Within GGA-PBEsol, Si$_5$CGe$_4$ (Cm, #8) is found to have a lattice constant a of 19.65 Å, a cell length b of 3.728 Å, a c-axis lattice parameter of 5.305 Å, a crystallographic density D$_x$ of 3.928 g/cm3, a nearest-neighbor distance averaged over all atoms of 2.221 Å and a lattice angle β of the conventional cell of 105.5 °. Within r2SCAN+rVV10, P$_\text{Se}$ (next to 3 Sb) in ordered GeSb$_2$Se$_{1.5}$Te$_{2.5}$ (Cm, #8) (1 in 9) is found to have a lattice constant a of 7.143 Å, a cell length b of 4.143 Å, a c-axis lattice parameter of 27.23 Å, an average distance from the impurity site to the 3 nearest atoms of 2.646 Å and a relative change in volume per atom of -1.561 %.